Calculated properties

TaC (tantalum carbide) [Fm-3m], Ca-for-Ta substitution, rich limits from the elemental reference phases or the onset of spontaneous vacancy formation, neglecting secondary compound phases
functional: r²SCAN
remark: not checked against measurements
solution energy (Ta-rich, Ca from bulk Ca): 0.75 eV
solution energy (C-rich, Ca from bulk Ca): 0.12 eV

rhombohedral bismuth telluride [R-3m], Mg interstitial
functional: DD-RSH-CAM
remark: a further charge may be stable; a lower state may be missing; this method missed its lab check
highest stable charge: 2 e
lowest stable charge: 0.00 e

vapor-phase conversion of ZrH3F and SiH4 into ZrH4 and SiH3F by exchange of ligands
functional: collision-limit rate theory on ωB97M-V//ωB97X-D3(BJ)
remark: not checked against measurements; no saddle was found, and the real rate may be far lower
log10 of an upper bound on the reaction probability per collision (100 °C, high-pressure limit): -17.7
log10 of an upper bound on the reaction probability per collision (200 °C, high-pressure limit): -14.0
log10 of an upper bound on the reaction probability per collision (300 °C, high-pressure limit): -11.5
log10 of an upper bound on the reaction probability per collision (400 °C, high-pressure limit): -9.8

an As vacancy near the interface of HfO2 on GaAs(110), 7.1 Å into the GaAs from interface 1, the upper (110) face of GaAs against HfO2, at a site bonded to 4 Ga
functional: HSE
remark: one site in one model; the defect moves or rebonds away from this site; this method missed its lab check
transition level above valence band of GaAs (-1/-3): 1.01 eV
transition level below conduction band of GaAs (-1/-3): 0.24 eV
transition level above valence band of amorphous HfO2 (-1/-3): 4.41 eV
transition level below conduction band of amorphous HfO2 (-1/-3): 1.14 eV

Si(100)-(2×1), with one F on each dimer atom, etch step (*Si)2(*SiF)SiF + Br(g) → (*Si)2SiBrF + *SiF• (Br• breaking the Si-Si dimer bond), 1.18 nm² cell
functional: rev-vdW-DF2//r2SCAN+rVV10
remark: not checked against measurements; without the halogen atom's spin-orbit coupling
reaction energy (from the separated reactants to the product): -1.67 eV

the reaction Ir(Me-amd)(CO)2* → Ir(CH3NC(CH3)NCH2)(CO)2* + H* on Ir(111) precovered with 15.5 Zn per nm², 1.61 nm² cell, Me-amd: N,N'-dimethylacetamidinate
functional: harmonic transition-state theory on RPBE//rev-vdW-DF2
remark: may be too fast, as any rise to the separated fragments isn't counted
log10 of the reaction probability per collision from the gas (300 °C): -28.8

bare tetragonal SrTiO3(001), SrO-ended, ordered monolayer of the amine C18H39N (R-NH2 → RNH2*, R = octadecyl), Γ = 3.3 molecules nm⁻², 1/cell
functional: optB88-vdW on rev-vdW-DF2 geometries
remark: this kind of calculation missed its lab check; such changes were mostly too negative
change in work function on coating (the step in the vacuum level, with no band bending): 0.19 eV

alpha-aluminum oxide, pair made of a Hf-for-Al substitution and a H interstitial, μ_tot(q = +2) = 0 μB, μ_tot(q = +1) = 1 μB, q = +1 in a metastable atomic configuration
functional: HSE06 + one-dimensional multiphonon theory
remark: one charge is never the lowest (negative U); the pair isn't bound at some charges; from an extrapolated curve; such values missed their lab check badly, and real capture can be far faster
direct multiphonon capture cross-section at 300 K (electron capture at charge +2): 4.7e-14 cm²
direct multiphonon capture cross-section at 150 K (electron capture at charge +2): 9.1e-14 cm²
direct multiphonon capture cross-section at 450 K (electron capture at charge +2): 3.2e-14 cm²
direct multiphonon capture coefficient at 300 K (electron capture at charge +2): 8.8e-07 cm³/s
activation energy of the capture cross-section near 300 K (electron capture at charge +2): -0.02 eV

a-InZnO (In:Zn = 1:5), Zn atom (bonded to 3 O; to 4 O without the defect; 1.71 Å from the defect) at an O vacancy with one H 2.7 Å away (charge -1; as H on metal; the missing O was bonded to 4 Zn; the metals nearest to the vacant site are Zn at 1.6 Å, Zn at 1.7 Å, Zn at 1.7 Å, Zn at 2.8 Å and Zn at 3.1 Å)
functional: LAK on r2SCAN geometries
remark: such values missed their lab check; a learned potential made the glass; metals trap two of the electrons, and in HSE06 such forms are almost never as stable as charge +1
quadrupole coupling C_Q of ⁶⁷Zn: 16.9 MHz

amorphous Ga-Zn oxide (Ga:Zn = 1:5), Ga atom (bonded to 4 O; 3.78 Å from the defect) at an O vacancy with one H 2.3 Å away (charge -1; as H on metal; the missing O was bonded to 1 Ga and 3 Zn; the metals nearest to the vacant site are Zn at 1.3 Å, Ga at 1.5 Å, Zn at 2.0 Å, Zn at 2.4 Å and Zn at 3.5 Å)
functional: LAK on r2SCAN geometries
remark: such values missed their lab check; a learned potential made the glass; metals trap two of the electrons, and in HSE06 such forms are almost never as stable as charge +1; the sign means little, as η is near 1
quadrupole coupling C_Q of ⁷¹Ga: -13.6 MHz

Q³ α-cristobalite SiO2(101) surface (4.9 SiOH nm⁻²), band of the antisymmetric Mo-Cl stretch of Cl bonded to Mo (one mode per cell) at the reacting site after the step O-MoCl4* + H2S → O-MoCl3(SH)* + HCl (earlier: MoCl5 binds at O-H and loses Cl as HCl), 1.6 nm² surface cell
functional: r2SCAN+rVV10
remark: such values missed their lab check in r2SCAN+rVV10; the product may have lower forms; less sure, as it couples to atoms that were held
harmonic wavenumber: 372 cm-1
harmonic wavenumber with D in place of H: 369 cm-1

ordered Hf0.5Zr0.5O2 [Pc], pair made of a Sr-for-Hf substitution and an Y-for-Hf substitution, ordered alloy, ground-state structure in each charge state
functional: r²SCAN
remark: not checked against measurements
relaxation volume (charge -1, Fermi level at the valence band top): 20.9 Å³
relaxation volume (charge -1, Fermi level at the conduction band bottom): 18.8 Å³
slope of the formation energy with tensile biaxial strain in the (001) plane (charge -1, Fermi level at the valence band top): -317 meV/%
slope of the formation energy with tensile strain under uniaxial stress along [100] (charge -1, Fermi level at the valence band top): -106 meV/%

ZnO (zinc oxide), pair made of a S-for-O substitution and a Zn monovacancy, charge -1, spin 1/2, about Cs symmetry, nucleus: S with 3 Zn at 2.30 to 2.31 Å, part of the defect and with the most spin
functional: PBEsol on HSE06 geometries
remark: this charge is never the stable one
quadrupole coupling eQVzz/h of ³³S: -17.6 MHz
net spin on the atom (in its Voronoi cell): 0.366 electrons

amorphous oxide with a metal composition of In:Ga:Zn = 1:1:2, O atom (neighbours Zn at 1.86 Å (which has 3 O), Ga at 1.87 Å (4 O), Ga at 1.89 Å (4 O); 3.33 Å from the defect) at an O vacancy (charge +2; the missing O was bonded to 2 In and 1 Ga; nearest metals In at 2.3 Å, In at 2.3 Å, Ga at 3.2 Å, Ga at 3.3 Å and Ga at 3.3 Å), spectral broadening 1 eV, measured ZnO peak used as the energy calibration standard
functional: r2SCAN with half a core hole
remark: not checked against measurements; a learned potential made the glass; includes a lasting rearrangement of the glass
peak cross-section of the O K-edge absorption (1st of 3 peaks): 1.02 Mb
peak cross-section of the O K-edge absorption (2nd of 3 peaks): 1.00 Mb
peak cross-section of the O K-edge absorption (3rd of 3 peaks): 0.59 Mb

elementary step CH3C* + O* → CH2C* + OH* on Rh(100)
functional: harmonic transition-state theory on rev-vdW-DF2
remark: this method missed its lab check on barriers
log10 of the forward rate constant in s⁻¹ (200 °C, per site at unit coverages): -0.6
log10 of the forward rate constant in s⁻¹ (300 °C, per site at unit coverages): 1.5
log10 of the forward rate constant in s⁻¹ (400 °C, per site at unit coverages): 3.1
log10 of the backward rate constant in s⁻¹ (300 °C, per site at unit coverages): 3.5

a single Cr adatom on bare monoclinic ZrO2(-111)
functional: rev-vdW-DF2
remark: the same calculation in r2SCAN+rVV10 missed its lab check on metal adatoms
adsorption energy from the free atom (negative if bound): -1.465 eV

freestanding (100)-oriented HfO2 thin film 6 cation layers thick, cut from the ferroelectric orthorhombic Pca2_1 phase, polar axis c, 1×2 cell, bare, 1 Ce for Hf per 51 Å² cell, dopants in the outermost cation layer
functional: r2SCAN+rVV10
remark: not checked against measurements; includes a lasting rearrangement of the host
solution energy (taking up fluorite CeO2 and giving off monoclinic HfO2): -0.329 eV per Ce
change on doping in the vacuum-level step (face near the dopants minus far face): -0.39 eV

bilayer of GaSe-type GaInSe2 (Se-In-Ga-Se from the bottom) on SnSe2 sliding from AbC AbbA to AbC BccB stacking, stacking written from the bottom layer up, anion sites capitalized, lattice mismatch fully accommodated by strain
functional: r2SCAN+rVV10
remark: not checked against measurements; the shear stress is rough
peak interlayer shear stress (out of AbC AbbA stacking): 294 MPa

the reaction Cu(cyclo[CCH2CH2CHCHCH2CH2CH])* → Cu* + cyclo[CCH2CH2CHCHCH2CH2CH]* on Al/Cu-terminated θ-CuAl2(101)
functional: optB88-vdW//rev-vdW-DF2
remark: this method puts whole depositions too far uphill
reaction energy (each species adsorbed separately): -0.13 eV

AlN (aluminum nitride), pair made of an Y-for-Al substitution and the N self-interstitial, charge 0, spin 1/2, about Cs symmetry, nucleus: N with 1 N at 1.34 Å, 2 Al at 1.79 to 1.91 Å and 1 Y at 2.29 Å, part of the defect and with the most spin, mean of 2 alike
functional: r2SCAN on HSE06 geometries
quadrupole coupling eQVzz/h of ¹⁴N: -4.24 MHz
net spin on the atom (in its Voronoi cell): 0.388 electrons

amorphous oxide with a metal composition of In:Ga:Zn = 5:1:6, O atom (bonded to 1 In and 3 Zn; 3.76 Å from the defect) at an O vacancy (charge 0; the missing O was bonded to 2 In and 2 Zn; nearest metals In at 1.7 Å, Zn at 1.7 Å, In at 2.4 Å, Zn at 2.7 Å and Zn at 3.1 Å)
functional: r²SCAN
remark: such values missed their lab check; a learned potential made the glass
quadrupole coupling C_Q of ¹⁷O: -1.37 MHz
field-gradient asymmetry η: 0.60

Rh atom inserted into amorphous AlN, charge state -1, averaged over the lowest-energy site in each cell
functional: r²SCAN
remark: a learned potential made the glass
Bader charge of Rh: -1.19 e
net spin moment: 0.0 μB

aqueous cleavage of the Si-O bond of Si(OSi(OH)3)F2-OSi(OH)3 (a cluster model of SiO2) by HF2⁻, associative attack at 1 molar etchant, with 3 more water molecules included explicitly
functional: ωB97M-V/C-PCM//B3LYP-D4
remark: this method missed its lab check
Gibbs energy of the fourth transition state relative to the separated reactants (Si-O breaks, 25 °C): -2.6 kJ/mol
Gibbs energy of the product complex relative to the separated reactants (25 °C): -27.0 kJ/mol

otherwise H-terminated diamond (110) surface, reaction C2H4(g) → C2H4* (addition to dangling bonds; one C atom bonds to each site) at two top atoms that face each other across a trough (bare C and bare C), 1.07 nm² supercell
functional: transition-state theory on rev-vdW-DF2//r2SCAN+rVV10
remark: r2SCAN+rVV10 missed its lab check on barriers
log10 of the rate of crossing the barrier in s⁻¹ (from the gas at 1 Torr, per free site, 700 °C): 0.8
log10 of the rate of crossing the barrier in s⁻¹ (from the gas at 1 Torr, per free site, 900 °C): 1.1
log10 of the rate of crossing the barrier in s⁻¹ (from the gas at 1 Torr, per free site, 1100 °C): 1.4

clean copper (110) surface, ordered monolayer of the carboxylic acid C11H5F17O2 (R-COOH → RCOO* + ½ H2, R = 1H,1H,2H,2H-perfluorodecyl), Γ = 3.19 molecules nm⁻², 2/cell
functional: rev-vdW-DF2
remark: this kind of calculation missed its lab check; such changes were mostly too negative; a thicker slab binds a little more weakly
change in work function on coating: 1.23 eV

thermal ALD of NiAl on Al/Ni-terminated NiAl(110) from Ni(dmap)2, then Al(CH3)3, doses: 10 Pa for 2 s then 100 Pa for 10 s, with 5 s purges, dmap: 1-dimethylamino-2-propoxide
functional: a mean-field microkinetic model on r2SCAN+rVV10//rev-vdW-DF2 (worse than guessing on published processes)
remark: this model missed its lab check; growth from the precursor alone may be false; the model has no sink for the precursor's carbon, so any that stays limits growth; no growth of NiAl, with solid C favoured; that may be false, as this functional puts deposition too far uphill
net Al growth per cycle (100 °C): 0.00 atoms/nm²
net Ni growth per cycle (100 °C): 0.00 atoms/nm²
net Al growth per cycle (200 °C): 0.00 atoms/nm²
net Ni growth per cycle (200 °C): 0.00 atoms/nm²

pristine Pt(111) surface, reaction AlMe2* → AlMe* + Me* (further dissociation; following AlMe3 → AlMe2* + Me*; the grafted Al is bonded to three Pt of the surface), 1.07 nm² supercell
functional: rev-vdW-DF2//r2SCAN+rVV10
remark: not checked against measurements; a ligand had already left the adsorbed group, unlike in the equation; its electronic state is in doubt; the initial surface has a lower form; the starting fragment isn't quite the equation's; the starting surface has a lower form
reaction energy: 0.61 eV
reaction energy (to the product, at the best site found): 0.17 eV

amorphous oxide with a metal composition of In:Ga:Zn = 2:1:3, In atom (bonded to 5 O; to 6 O without the defect; 2.36 Å from the defect) at an O vacancy holding one H (charge -1; as H on metal; the missing O was bonded to 2 In and 2 Zn; nearest metals Zn at 1.8 Å, Zn at 1.9 Å, In at 2.4 Å, In at 3.1 Å and Zn at 3.5 Å)
functional: HSE06 on r2SCAN geometries
remark: such values missed their lab check, which had only other elements; a learned potential made the glass; the structure isn't a minimum in HSE06; it may ionize in a larger cell; metals trap two of the electrons, and in HSE06 such forms are almost never as stable as charge +1; the sign means little, as η is near 1
quadrupole coupling C_Q of ¹¹⁵In: -210 MHz

monoclinic hafnia, pair made of a Nb-for-Hf substitution and a Sc-for-Hf substitution, charge +1, spin 1/2, about C1 symmetry, nucleus: Sc with 7 O at 2.12 to 2.28 Å, part of the defect, 2.19 Å from the atom with the most spin
functional: DD-PBE0 on HSE06 geometries
net spin on the atom (in its Voronoi cell): -0.007 electrons

clean (101)-oriented anatase-type TiO2 surface, Cl atom (bonded to Si) of intact adsorbed SiHCl3, 0.86 nm⁻² coverage
functional: PBEsol ΔSCF on r2SCAN+rVV10 geometries
remark: its lab check passed, but had no case like this; at best metastable, as a reacted form is lower
core-level Cl 2p3/2 binding energy (from the vacuum level of the adsorbate-free surface, calibrated to one measured line): 206.07 eV

a-InZnO (In:Zn = 2:1), In atom (with a share of the trapped electrons; neighbours O at 2.14, 2.19, 2.24 and 2.38 Å; nearest metal Zn at 2.84 Å; 1.81 Å from the defect) at an O vacancy holding one H (charge -1; as H on metal; the missing O was bonded to 2 In and 2 Zn; nearest metals Zn at 1.8 Å, In at 1.8 Å, Zn at 2.3 Å, In at 2.3 Å and Zn at 3.3 Å)
functional: r²SCAN
remark: not checked against measurements; a learned potential made the glass; the structure isn't a minimum in HSE06; it may ionize in a larger cell; metals trap two of the electrons, and in HSE06 such forms are almost never as stable as charge +1; without the cell's charged background, about 0.2 eV higher per unit of positive charge; with the core hole its sign may differ
initial-state In 1s binding-energy shift (relative to its element's mean in the defect-free film): 0.21 eV
initial-state In 1s binding-energy shift (relative to the same atom without the defect): 0.03 eV

a-InGaO (In:Ga = 1:2), Ga atom (bonded to 4 O; 3.25 Å from the defect) at interstitial H (charge -1; as a hydroxyl; nearest metals Ga at 2.5 Å, In at 2.7 Å, Ga at 3.1 Å, In at 3.2 Å and Ga at 3.2 Å)
functional: r²SCAN
remark: not checked against measurements; a learned potential made the glass; the structure isn't a minimum in HSE06; metals trap two of the electrons, and in HSE06 such forms are almost never as stable as charge +1; includes a lasting rearrangement of the glass; without the cell's charged background, about 0.2 eV higher per unit of positive charge; with the core hole its sign may differ
initial-state Ga 1s binding-energy shift (relative to its element's mean in the defect-free film): -0.48 eV
initial-state Ga 1s binding-energy shift (relative to the same atom without the defect): 0.12 eV